First-principles data

When a neutral cobalt-on-germanium antisite (Co_Ge) in rhombohedral Co₇Hf₄Ge₃Si₃ (R3m, #160) (34-atom cell) is calculated with DFT-r2SCAN (remark: doubtful), the spin polarisation near the Fermi level is 7.62 %, the net spin moment of the cell is 3.002 μB and the largest spin moment on one atom is 1.952 μB.
When a neutral cobalt-on-copper antisite (Co_Cu) in cubic SnCuCoSc (F-43m, #216) (32-atom cell) is calculated with r²SCAN+rVV10, the spin polarisation near the Fermi level is -47.50 %, the net spin moment of the cell is 12.12 μB and the largest spin moment on one atom is 1.570 μB.
When the (10-11) surface of FeRh4Si2 (R-3m) (3.5 Å film) is calculated with vdW-DF-C09 (remark: doubtful), the spin polarisation near the Fermi level is -31.88 %.
When a neutral hafnium-on-iron antisite (Hf_Fe) in rhombohedral FeMn₃Hf₂ (R-3m, #166) (24-atom cell) is calculated with HSE12, the spin polarisation near the Fermi level is -4.36 %, the net spin moment of the cell is 34.32 μB and the largest spin moment on one atom is 3.476 μB.
We ran DFT-r2SCAN on the (110) facet of tetragonal NiCoFe₃ (P4mm, #99) (3.5 Å film) (remark: doubtful) and found that its spin polarisation near the Fermi level is -70.63 %.
We ran DFT-r2SCAN on a slab cut parallel to the (0001) plane of Cu₂Ni₃Co (about 12 Å thick, with Ru for the outermost Ni) and found that its spin polarisation near the Fermi level is -48.52 % and its largest spin moment on one atom is 2.045 μB.
When a sheet of SnTaVS6 (Cm) (1 layer) is calculated with r²SCAN+D3(BJ), the spin polarisation near the Fermi level is 90.24 % and the largest spin moment on one atom is 1.673 μB.
When the (010) facet of monoclinic Al₄Cu₅Co (C2/m, #12) (7.9 Å film) is calculated with DFT-r2SCAN (remark: doubtful), the spin polarisation near the Fermi level is -2.94 %.
When the (110) facet of tetragonal Ni₂PdPtFe₂ (P4/mmm, #123) (3.7 Å film) is calculated with HISS (remark: doubtful), the spin polarisation near the Fermi level is 5.53 %.
When the (010) facet of monoclinic Cu₃Ni₂Pt (Cm, #8) (3.9 Å film) is calculated with DFT-PBEsol (remark: doubtful), the spin polarisation near the Fermi level is -46.10 %.
We ran DFT-r2SCAN on the (110) surface of Fe2CoPtNi2 (P4mm) (5.5 Å film) (remark: doubtful) and found that its spin polarisation near the Fermi level is -66.98 %.
When the (11-20) surface of CoCu (R-3m) (3.7 Å film) is calculated with DFT-PBEsol (remark: doubtful), the spin polarisation near the Fermi level is -57.93 %.
When the (010) facet of orthorhombic Ni₃PdPtFe₅ (Amm2, #38) (3.6 Å film) is calculated with DFT-PBEsol (remark: doubtful), the spin polarisation near the Fermi level is -55.74 %.
When a neutral cobalt-on-gallium antisite (Co_Ga) (12-fold site) in hexagonal Ga₄Co₂Zr₃ (P-6, #174) (27-atom cell) is calculated with r²SCAN+rVV10 (remark: doubtful), the spin polarisation near the Fermi level is -8.93 %, the net spin moment of the cell is 2.807 μB and the largest spin moment on one atom is 1.945 μB.
We ran DFT-r2SCAN on an iodine-on-chlorine substitution (I_Cl) in a sheet of OsO₂Cl₂ (1 in 8) and found that its spin polarisation near the Fermi level is -6.96 %.
When the (010) facet of monoclinic Au₆Pd₂Cr (C2/m, #12) (6.0 Å film) is calculated with WC (remark: not the ground state; doubtful), the spin polarisation near the Fermi level is 31.71 %.